## NiSi₂/Al₀.₇₅Y₀.₂₅N/NiSi₂ stack in short circuit ((0001)-oriented wurtzite film, Si-terminated (111) electrodes), 8 cation planes thick, ordered alloy with zigzag chains of the rarer cation, fluorite-type NiSi2 strained to fit the film, abrupt single-domain model
PBEsol on r²SCAN+rVV10 geometries results
remark: the same calculation in r2SCAN+rVV10 missed its lab check; includes any change in the interface's bonding
electron barrier change ΔΦ_n upon polarization switching (away from the electrode minus toward it): 0.32 eV

## Hf₀.₂₅Zr₀.₇₅O₂:Ge (6.25 cat%) in the monoclinic P21/c phase, stress-free, one quasi-random Zr23Hf7Ge2O64 cell
r²SCAN+rVV10 results
remark: not checked against measurements
energy relative to the polar orthorhombic Pca2_1 phase: -30.9 meV per formula unit